DFT results

Compound, Symmetry, System, Method, Result
HgCd3Te4, Pm, uniaxial [010] strain of +3%, Stillinger-Weber (force field), volume 34.3 Å³ per atom
MoV4Ti, F-43m, -, PBEsol, "near-Fermi-level density of states (DOS, window half-width ≈ 0.2 eV) 1.355 states/eV per atom"
AlB5N6, Amm2, -, PBE+D3(BJ), formation enthalpy -1.03 eV per atom
LiAuAsCl, Pmmn, -, PBE+D3, calculated energy band gap 0.00 eV
Rh3YC, Pm-3m, -, LDA, calculated energy band gap 0.00 eV
ReWS4, P-6m2, 3 GPa, rev-vdW-DF2, unit-cell edge length a 3.132 Å; lattice constant c 11.89 Å; mass density 8.193 g/cm3; nearest-neighbor distance averaged over all atoms 2.405 Å; distance from tungsten to the closest atom in its first coordination shell 2.407 Å; largest W–ligand distance in the first coordination shell 2.407 Å
AlGa3As2Sb2, Pmm2, -, r2SCAN+D3(BJ), me* 0.14 m0
Ga2S3, -, isolated sheet, PBE, calculated Eg (direct) 0.883 eV